DFT results

1. a-InGaZnO4 obtained at a quenching rate of 3 K ps⁻¹, Zn atom (bonded to 4 O at 1.88 to 2.11 Å), defect-free, melt-quenched sample 3: r2SCAN with semicore states (remark: such values missed their lab check; a learned potential made the glass) ⁶⁷Zn quadrupolar coupling constant C_Q 27.7 MHz